Computed values

crystal	space group	system	functional	result
K2LiAs	R3m	-	PET-MAD-S 1.6 (machine-learned potential)	lowest zone-center optical phonon frequency (negative if imaginary) 104.2 1/cm
BeHgGeS4	I-4	fixed BeHgGeSe4 cell	r²SCAN	lowest zone-center optical phonon frequency (negative if imaginary) 41.14 1/cm
Cd2Ag3	Immm	-3% [001] uniaxial strain	PBEsol	lowest zone-center optical phonon frequency (negative if imaginary) 48.00 1/cm
Na2SnO3	C2/c	-	PBEsol	lowest zone-center optical phonon frequency (negative if imaginary) 108.2 1/cm; direction-averaged optical dielectric constant 3.134; n_∞ (orientational average) 1.770